{"formula": "tetragonal NbV2Ga2", "sg": "P4/mbm, No. 127", "case": "neutral vanadium-on-Nb antisite defect, 30-atom cell, from the pure elements", "xc": "DFT (LDA)", "remark": "doubtful: it includes the strain energy of another functional's geometry", "formation energy [eV]": 0.6}
{"formula": "tetragonal TaRuRhGa", "sg": "I-4m2, No. 119", "xc": "HISS", "calculated band gap [eV]": 0.0}
{"formula": "cubic PtSbAs (001)", "sg": "P213, No. 198", "case": "12.4 Å film", "xc": "DFT-r2SCAN", "surface energy [J/m2]": 1.0}
{"formula": "orthorhombic germanium monoxide (GeO)", "sg": "Imm2, No. 44", "case": "sheet, 4 layers", "xc": "r2SCAN+rVV10", "electron affinity [eV]": 3.2}